Computed values

Crystal & Space group & System & Theory & Remark & Seebeck coefficient S at room temperature and doping concentration 1e+18 cm⁻³ [μV K⁻¹] & Seebeck coefficient S at room temperature and doping concentration 1e+19 cm⁻³ [μV K⁻¹] & Seebeck coefficient S at room temperature and doping concentration 1e+20 cm⁻³ [μV K⁻¹] & Seebeck coefficient S at room temperature and doping concentration 1e+21 cm⁻³ [μV K⁻¹] \\
\hline
AgGaTeSe & I2$_{1}$2$_{1}$2$_{1}$ & hole carriers & r²SCAN+SOC & The undoped crystal's own electrons and holes change the coefficient by 10 μV/K or more up to 10¹⁸ per cm³ at 900 K, and the second set's often at heavier doping and lower temperature too. Those values hang on the gap, and on giving electrons and holes the same relaxation time. r2SCAN usually makes a gap too narrow. HSE06 gives these bands a gap of 1.18 eV & 414 & 240 & 121 & 46 \\